DFT results

| compound | symmetry | case | theory | energy relative to the unstrained cell [meV/atom] | mean in-plane stress, positive in tension [GPa] |
|---|---|---|---|---|---|
| MgCd2Zn4O7 | Cm | +1% biaxial strain in the (001) plane, other dimensions held | r²SCAN | 2.459 | 3.591 |